Task: estimate the HSE06 on r2SCAN geometries result for an O atom (of a hydroxyl; neighbours Ga at 1.96 Å (which has 5 O), Ga at 1.99 Å (5 O); H at 0.982 Å; 0.98 Å from the defect) at interstitial H (charge -1; as a hydroxyl; nearest metals Ga at 2.6 Å, Zn at 2.6 Å, Ga at 2.7 Å, Zn at 2.7 Å and In at 3.0 Å) in amorphous InGaZnO4 (cooled at 270 K/ps) (remark: such values missed their lab check; a learned potential made the glass; it may ionize in a larger cell; metals trap two of the electrons, and in HSE06 such forms are almost never as stable as charge +1; includes a lasting rearrangement of the glass; the sign means little, as η is near 1).
Answer: ¹⁷O C_Q -4.95 MHz and η<sub>Q</sub> 0.97